MnBa2Se4 [Fmmm], uniaxial strain ε = -2% along [100]; PET-OMat-S (machine-learned potential) (remark: not the ground state); E_strain 1.850 meV atom⁻¹; uniaxial stress (+ tensile, − compressive) -1.054 GPa